| Formula | Space group | Case | Method | Theoretical bandgap energy [eV] | experiment |
|---|---|---|---|---|---|
| RuAsP | P2/m | - | HSE06 hybrid DFT | 0.68 | RuAsP (phase not stated): optical gap = 0.8 eV (298 K, approximate, sintered powder, diffuse reflectance) |
| K₅AgO₂Se | P4/mmm | with the lattice vectors of K₅AgO₂Po | AK13 | 3.61 | - |
| Mg3P2O8 | Cmce | - | HSE06 hybrid DFT | 7.10 | - |
| Co3Pt2Pd2Ni | P-4m2 | - | PBEsol+SOC | 0.00 | - |
| Ni₃Au | P6₃/mmc | with the lattice vectors of Ni₃In | HSE06 hybrid DFT | 0.00 | - |
| AgGaTe2 | P3m1 | - | HSE06 hybrid DFT | 0.00 | AgGaTe2 (chalcopyrite, I-42d): band gap = 1.32 eV (direct) |
| MgPt2 | Fd-3m | - | HSE12s | 0.00 | - |
| Ba₅BiPO₂ | Cm | - | HSEsol | 1.66 | - |